First-principles data

DFT (LDA) predicts that NbCo3Ge2 (niobium cobalt germanide) in P63/mmc has a net moment of 0.00 μB per atom. DFT (r2SCAN) gives La2TiZnAs2O2 in P-4m2 (-0.75% axial strain in the [100] direction) a volume of 19.2 Å³ per atom. hybrid DFT (HSE06) gives PbCd2S3 (lead cadmium sulfide) in P3m1 (lattice fixed to that of PbCd2Se3) a mean distance to the nearest neighbour of 2.685 Å and a mean distance from the S site to its first shell of neighbours of 2.706 Å. DFT (PBEsol) predicts that CsRbSn2O3 (cesium rubidium tin oxide) in R-3m has a volume of 24.4 Å³ per atom. AM05 predicts that the Ba-Mg-Cu compound Ba4Mg3Cu in P4/mmm has a volume of 36.9 Å³ per atom. DFT (r2SCAN) predicts that the Na-Li-Ca-Bi compound Na2Li2CaBi2 in R-3m has an elastic Debye temperature of 227.7 K. HSE06+D3(BJ) gives C6H16Cu2N2O12 in P-1 a theoretical smallest direct gap of 0.761 eV. hybrid DFT (HSE06) predicts that GdCuO3 (gadolinium copper oxide) in R-3c has a theoretical band gap of 0.00 eV.